First-principles data

phonons at Γ and the response to a field (r2SCAN) run on CaMgS2 (space group R-3m) finished: ε_static as supplied to AMSET = 12.7, effective phonon energy for polar optical scattering = 47 meV
phonons at Γ and the response to a field (r2SCAN+rVV10) run on Zn2TeSe (space group P-4m2) finished: ε_static as supplied to AMSET = 10.0, effective phonon energy for polar optical scattering = 28 meV
phonons at Γ and the response to a field (r2SCAN+rVV10) run on YBi3S6 (space group P21/m) finished: ε_static as supplied to AMSET = 33.9, effective phonon energy for polar optical scattering = 27 meV
phonons at Γ and the response to a field (r2SCAN) run on GaS2 (space group P-1), temperature: 900, bands: hse06, carriers: electrons, doping: 19 finished: ε_static as supplied to AMSET = 8.0, effective phonon energy for polar optical scattering = 26 meV
phonons at Γ and the response to a field (r2SCAN+rVV10) run on Ag2CdSiTe4 (space group I-42m) finished: ε_static as supplied to AMSET = 11.7, effective phonon energy for polar optical scattering = 18 meV
phonons at Γ and the response to a field (r2SCAN) run on CdIn2GeN4 (space group I-42m) finished: ε_static as supplied to AMSET = 13.2, effective phonon energy for polar optical scattering = 65 meV
phonons at Γ and the response to a field (r2SCAN+rVV10) run on CBTS (BaCu2SnS4) (space group P3121) finished: ε_static as supplied to AMSET = 11.4, effective phonon energy for polar optical scattering = 26 meV
phonons at Γ and the response to a field (r2SCAN) run on wurtzite-stannite Cu2MgSiSe4 finished: ε_static as supplied to AMSET = 9.0, effective phonon energy for polar optical scattering = 35 meV
phonons at Γ and the response to a field (r2SCAN) run on MgHgTe2 (space group I-42d), temperature: 600, bands: hse06, carriers: holes, doping: 19 finished: ε_static as supplied to AMSET = 13.3, effective phonon energy for polar optical scattering = 13 meV
phonons at Γ and the response to a field (r2SCAN) run on Mg2SnGeAs4 (space group I-4) finished: ε_static as supplied to AMSET = 12.2, effective phonon energy for polar optical scattering = 33 meV
phonons at Γ and the response to a field (r2SCAN+rVV10) run on Bi3SbTe6 (space group R-3m) finished: ε_static as supplied to AMSET = 88.6, effective phonon energy for polar optical scattering = 16 meV
phonons at Γ and the response to a field (r2SCAN) run on Bi2In4Se9 (space group P-3c1) finished: ε_static as supplied to AMSET = 31.2, effective phonon energy for polar optical scattering = 22 meV
phonons at Γ and the response to a field (r2SCAN) run on chalcopyrite silver indium sulfide (space group I-42d) finished: ε_static as supplied to AMSET = 9.7, effective phonon energy for polar optical scattering = 34 meV
phonons at Γ and the response to a field (r2SCAN+rVV10) run on Cu2MgGeTe4 (space group I-42m), temperature: 900, bands: hse06, carriers: holes, doping: 19 finished: ε_static as supplied to AMSET = 13.9, effective phonon energy for polar optical scattering = 28 meV
phonons at Γ and the response to a field (r2SCAN) run on CaCd2O3 (space group Cmcm) finished: ε_static as supplied to AMSET = 10.8, effective phonon energy for polar optical scattering = 60 meV
phonons at Γ and the response to a field (r2SCAN) run on Cu4HfSe4 (space group I-42m) finished: ε_static as supplied to AMSET = 9.3, effective phonon energy for polar optical scattering = 23 meV